DFT results

transition-state theory on r2SCAN+rVV10 run on amorphous SiO2 with 4.1 OH per nm², reaction [C4H7O2]* + Mo(CO)6 → [C4H7O2]Mo(CO)5* + CO at a full inhibitor layer of butanoic acid (bound by nPrCOOH + OH* → C4H7O2* + H2O; 3.4 per nm²), 1.45 nm² cell, gas at 10 Pa (remark: not checked against measurements; an unconfirmed saddle; one patch of a glass that a learned potential made; the separated products may be too high; the slab has a lower form; with estimated vibrations) finished: log10(r_net / s⁻¹) per site at 150 °C, competing reactions neglected = -5.7, log10(r_net / s⁻¹) per site at 250 °C, competing reactions neglected = -4.6, log10(r_net / s⁻¹) per site at 350 °C, competing reactions neglected = -3.8
transition-state theory on HSE06-D3(BJ)//r2SCAN+rVV10 run on amorphous Si3N4 surface with 4.3 NH2 nm⁻² and 4.3 NH nm⁻², reaction [C8H17O3P]H* + RuO4 → [C8H17O3P]ORuO2(OH)* at a full inhibitor layer of octylphosphonic acid (bound by OctPO3H2 + NH2* → PC8H18O3* + NH3; 4.3 per nm²), less one molecule per cell,, 1.16 nm² supercell, gas pressure 10 Pa (remark: not checked against measurements; an unconfirmed saddle; its edge-sharing tetrahedra may be unusually reactive; its electronic state is in doubt; one patch of a glass that a learned potential made; the reference layer relaxed to a lower form; the slab has a lower form; with estimated vibrations) finished: log10(r_net / s⁻¹) per site at 150 °C, competing reactions neglected = -6.5, log10(r_net / s⁻¹) per site at 250 °C, competing reactions neglected = -5.2, log10(r_net / s⁻¹) per site at 350 °C, competing reactions neglected = -4.2